Calculated properties

compound	symmetry	theory	volume [Å³ per atom]
SiWO5	I4mm, #107	PBE+D3(BJ)+SOC	15
CrMoO6	P4/mmm, #123	MACE-MPA-0 (machine-learned potential)	13